| Compound | System | Functional | r(O···Si) of the scissile bond in the transition structure [Å] | Modulus of the imaginary harmonic frequency of the transition structure on a rigid slab [cm⁻¹] | q_Bader(ads) at the TS [e] | ZPVE correction to the forward barrier height [eV] |
|---|---|---|---|---|---|---|
| the reaction SiOC(CF3)(CHC(CF3)(O))* → hfac* + Si* on Ir(211) | hfac: hexafluoroacetylacetonate | rev-vdW-DF2 | 2.21 | 77 | 0.21 | -0.04 |